Task: estimate the DFT-PBEsol result for tetragonal Pt4Ge in I4/mmm.
Answer: density 17.84 g cm⁻³ and density of states at the Fermi level 0.56 per eV per atom

Task: estimate the r²SCAN+rVV10 result for monoclinic Ag2ZnSb in P2_1/c.
Answer: atomic volume 20.7 A^3/atom

Q: What does DFT-r2SCAN give for trigonal Au3Ga4Al2 in P-3m1?
A: The E_form is -0.30 eV per atom.

Task: estimate the DFT (LDA) result for Zr2Ir2SbAs in P-4m2 (compare: mixture).
Answer: volume in the local-density approximation 19.43 A^3/atom and energy of formation ΔE_f (DFT-LDA) -0.933 eV per atom

Q: What does DFT-r2SCAN give for hexagonal Zr3Co3Ge2P in P-62m?
A: The largest atom-resolved magnetic moment is 1.32 μB, the net magnetization is 0.00 T, the abs(P(E_F)) is 0.00 % and the E(lowest non-FM order) − E(FM) is -37 meV per magnetic atom.

Task: estimate the r²SCAN+U result for Y2Ni2O5 in P-1.
Answer: E_form -2.64 eV per atom

Q: What does DFT-r2SCAN give for orthorhombic ScGeNbO6 in Pbca?
A: The net magnetization is 0.00 Bohr magnetons per atom.

Task: estimate the DFT-r2SCAN result for RbBaNbO4 in P21/c.
Answer: atomic volume 19.2 A^3/atom

Q: What does DFT-r2SCAN give for LaYIrO5 in Pnma (remark: the magnetic order is undecided)?
A: The net magnetization is 0.00 Bohr magnetons per atom.

Task: estimate the DFT-HSE06 result for B8 FeO in P63/mmc.
Answer: computed energy band gap 1.15 eV

Task: estimate the r²SCAN+rVV10 result for rhombohedral Ca3LaAs3 in R3c.
Answer: E_form -1.52 eV per atom

Q: What does DFT-r2SCAN give for trigonal Pt3AlO2 in P-3m1?
A: The density is 14.64 g cm⁻³, the formation energy ΔE_cp relative to the most competing phases is 35 meV/atom, the atomization energy per atom is 5.82 eV per atom and the density of states at the Fermi level is 0.56 per eV per atom.

Task: estimate the DFT-r2SCAN result for tetragonal ScVGe in I4/mmm.
Answer: bulk modulus 97 GPa

Task: estimate the DFT-r2SCAN result for monoclinic Zn2ZrGeN4 in Pc.
Answer: density 6.14 g cm⁻³, formation energy ΔE_cp relative to the most competing phases 18 meV/atom and atomization energy per atom 4.67 eV per atom

Q: What does r²SCAN+U give for orthorhombic CaMn2F6 in Pbcn?
A: The modulus of elasticity in shear is 31 GPa and the Young's modulus is 81 GPa.

Task: estimate the HSEsol result for triclinic KTaS4 in P1.
Answer: net magnetization 0.00 Bohr magnetons per atom